| compound | method | log₁₀ of contact resistivity ρc in Ω-cm² |
|---|---|---|
| substitutional Ga on Si site 1 of plane 3, with 4 Si nearest neighbors, in sample 11 of an amorphous Ti0.50Si0.50 contact to Si | a tunnelling model on HSE06 with spin–orbit coupling | -8.85 |
| Sn-doped a-Ni0.50Si0.50/Si contact sample 2 (dopant on Si site 4, layer 2, coordination: 1 Ni + 4 Si) | a tunnelling model on r2SCAN (VASP, relaxed) | -9.16 |
| antimony impurity occupying germanium site 24, surrounded by 7 Ti, in an amorphous Ti0.50(Si,Ge)0.50 film contacting Si0.5Ge0.5 (wide sample 6) | a tunnelling model on r2SCAN (VASP, relaxed) | -8.82 |
| substitutional S at the Ge site with 4 Ti and 2 Ge neighbours (site 8) on the amorphous side of the a-Ti0.50(Si,Ge)0.50/Si0.5Ge0.5 interface (wide sample 3) | a tunnelling model on r2SCAN (VASP, relaxed, force limit: 0.01) | -8.98 |
| B-doped a-Ti0.50Si0.50/Si contact sample 15 (dopant on Si site 4, layer 2, coordination: 1 Ti + 4 Si) | a tunnelling model on r2SCAN (VASP, relaxed) | -9.20 |
| In_Si defect at film site 4 of Si/a-Ti0.50Si0.50 interface sample 15 (coordination environment: 6 Ti, 2 Si) | a tunnelling model on HSE06 with spin–orbit coupling | -8.39 |
| substitutional Sb on Si site 1 of plane 4, with 4 Si nearest neighbors, in sample 1 of an amorphous Pt0.50Si0.50 contact to Si | a tunnelling model on r2SCAN (VASP, relaxed) | -9.48 |
| substitutional P on Si site 1 of plane 4, with 4 Si nearest neighbors, in sample 3 of an amorphous Ti0.33Si0.67 contact to Si | a tunnelling model on r2SCAN (VASP, relaxed, k points: 4) | -9.53 |
| B for Si in plane 3 (site 1, with 4 Si as neighbours) at a contact of amorphous Co0.50Si0.50 on Si, sample 3 | a tunnelling model on HSE06 with spin–orbit coupling | -9.29 |
| amorphous Ti0.50(Si,Ge)0.50 contact to Si0.5Ge0.5 with C replacing Ge in the film (wide sample 3, site 17, neighbouring atoms 5 Ti, 1 Ge and 3 Si) | a tunnelling model on r2SCAN (VASP, relaxed, force limit: 0.01) | -9.01 |
| Se for Si in the film (site 6, with 7 Ti and 2 Si as neighbours) at a contact of amorphous Ti0.50Si0.50 on Si, wide sample 3 | a tunnelling model on r2SCAN (VASP, relaxed) | -9.31 |
| a-Ti0.50(Si,Ge)0.50/Si0.5Ge0.5 interface with B replacing Ge at site 3 of the amorphous film (5 Ti and 2 Ge neighbours, sample 3) | a tunnelling model on HSE06 with spin–orbit coupling | -8.74 |
| Ga for Si in the film (site 10, with 5 Pt as neighbours) at a contact of amorphous Pt0.50Si0.50 on Si, sample 3 | a tunnelling model on HSE06 with spin–orbit coupling | -9.17 |
| Ga for Si in plane 2 (site 2, with 2 Ge and 2 Si as neighbours) at a contact of amorphous Ti0.50(Si,Ge)0.50 on Si0.5Ge0.5, sample 3 | a tunnelling model on HSE06 (our DFT code, unrelaxed) | -9.12 |
| substitutional Sn on Si site 3 of plane 3, with 4 Si nearest neighbors, in sample 2 of an amorphous Co0.50Si0.50 contact to Si | a tunnelling model on r2SCAN (VASP, relaxed, force limit: 0.01) | -8.85 |
| In_Ge defect at film site 7 of Ge/a-Ti0.50Ge0.50 interface sample 1 (coordination environment: 7 Ti, 1 Ge) | a tunnelling model on r2SCAN (VASP, relaxed) | -9.11 |